compound; system; method; remark; shortest Ta-Ru distance [Å]; shortest Ta-Al distance [Å]; Bader charge of the Ta solute [e]; expansion normal to the boundary, relative to the clean one [Å]
substitutional Ta on Ru sites at the Σ3 (112)[1-10] STGB in CsCl-structured RuAl; areal solute density 4.59 atoms/nm²; r²SCAN; the solute changed the boundary's structure; 2.51; 2.59; 0.48; 0.15